tetragonal SrIrGa (P4/nmm, tetragonal) | r²SCAN | ρ: 8.55 g/cm^3 | energy relative to competing phases: 78 meV/atom | E_coh per atom: 4.45 eV atom⁻¹ | N(E_F): 0.53 per eV per atom
tetragonal CsAu3Ga2Sb2 (P-4m2, tetragonal) | r2SCAN+rVV10 | ρ: 8.67 g/cm^3 | E_coh per atom: 3.18 eV atom⁻¹ | N(E_F): 0.343 per eV per atom
U2V2O11 (C2/m) | r2SCAN+rVV10 | ρ: 6.62 g/cm^3 | energy relative to competing phases: 80 meV/atom | E_coh per atom: 6.37 eV atom⁻¹; vs experimental value: U2V2O11 (monoclinic): density 5.54 g/cm³ (X-ray density)
orthorhombic TlPO4 (Pnma, orthorhombic) | r²SCAN | ρ: 6.18 g/cm^3 | energy relative to competing phases: -20 meV/atom | E_coh per atom: 4.57 eV atom⁻¹
trigonal La2BiI2 (P-3m1, trigonal) | vdW-DF-cx | ρ: 6.29 g/cm^3 | energy relative to competing phases: 3 meV/atom | N(E_F): 0.41 per eV per atom
hexagonal ThIr3B2 (P6/mmm, hexagonal) | LDA | ρ: 17.07 g/cm^3 | N(E_F): 0.37 per eV per atom
rhombohedral Zr4Al3C6 (R3m, rhombohedral) | r²SCAN | ρ: 5.34 g/cm^3 | energy relative to competing phases: 25 meV/atom | E_coh per atom: 6.81 eV atom⁻¹ | N(E_F): 0.08 per eV per atom
trigonal LiY2O2N (P-3m1, trigonal) | r²SCAN | ρ: 4.89 g/cm^3 | energy relative to competing phases: 76 meV/atom | E_coh per atom: 6.07 eV atom⁻¹
body-centered tetragonal Li3BN2 | r²SCAN | ρ: 1.79 g/cm^3 | energy relative to competing phases: -200 meV/atom | E_coh per atom: 4.37 eV atom⁻¹; vs experimental value: Li3BN2 (α, tetragonal, P42212): density 1.747 g/cm³ (calculated from X-ray cell)
orthorhombic BaTa2O6 (Amm2, orthorhombic) | r²SCAN | ρ: 7.46 g/cm^3 | energy relative to competing phases: 25 meV/atom | E_coh per atom: 7.12 eV atom⁻¹; vs experimental value: BaTa2O6 (hexagonal, P6/mmm): density 7.65 g/cm³ (experimental density)
tetragonal Ba3Sc2O5S (P4/mmm, tetragonal) | GGA-PBEsol | ρ: 5.34 g/cm^3
hexagonal MgMoN2 (P6_3/mmc, hexagonal) | r²SCAN | ρ: 6.38 g/cm^3 | energy relative to competing phases: -228 meV/atom | E_coh per atom: 5.30 eV atom⁻¹